First-principles data

| compound | space group | theory | remark | elastic Debye temperature θ<sub>D</sub> [K] |
|---|---|---|---|---|
| monoclinic As<sub>2</sub>Rh<sub>2</sub>Sr | P2<sub>1</sub>/c, no. 14 | GGA-PBEsol | - | 275.9 |
| orthorhombic HfSbTe | Immm, no. 71 | GGA-PBEsol | - | 271.6 |
| monoclinic CdCuGaS<sub>3</sub> | Cm, no. 8 | GGA-PBEsol | - | 298.8 |
| tetragonal AgCu<sub>2</sub>Y<sub>6</sub>Zn<sub>3</sub> | I4mm, no. 107 | r²SCAN | - | 281.1 |
| Ba2AgIn2 | C2/m | GGA-PBEsol | - | 165.7 |
| orthorhombic Cd<sub>2</sub>Ge<sub>4</sub>MnRe<sub>5</sub> | Cmmm, no. 65 | MACE-MPA-0 (machine-learned potential) | not the ground state | 280.4 |
| orthorhombic Ni<sub>5</sub>Ti | Cmmm, no. 65 | GGA-PBEsol | - | 492.6 |
| monoclinic AgCu<sub>2</sub>Fr<sub>3</sub>Sb<sub>2</sub> | C2/m, no. 12 | r²SCAN | - | 93.74 |
| orthorhombic Ga<sub>4</sub>PtY | Cmcm, no. 63 | GGA-PBEsol | - | 281.3 |
| Ca6SeTe5 | C2/m | SOGGA11 | - | 244.4 |
| ScPd4Au5 | P-1 | GGA-PBEsol | - | 247.0 |
| orthorhombic Ca<sub>2</sub>MnO<sub>3</sub> | Immm, no. 71 | r²SCAN | - | 600.1 |